Calculated properties

According to r2SCAN+SOC, Sc6As2PSe3 [C2/m] has an electronic DOS in a window of about ±0.4 eV centered on the Fermi energy of 0.404 states/eV per atom.